Calculated properties

Within r2SCAN, an O atom (bonded to 1 In, 1 Ga and 2 Zn; 2.44 Å from the defect) at an O vacancy (charge 0; the missing O was bonded to 2 In, 1 Ga and 1 Zn; nearest metals Ga at 1.4 Å, Zn at 1.6 Å, In at 2.5 Å, In at 2.9 Å and Ga at 3.1 Å) in a-InGaZnO4 (low density, 5.53 g/cc) (remark: such values missed their lab check; a learned potential made the glass; the sign means little, as η is near 1) is found to have an oxygen-17 quadrupolar coupling C_Q of 2.61 MHz and a ηQ of 0.96.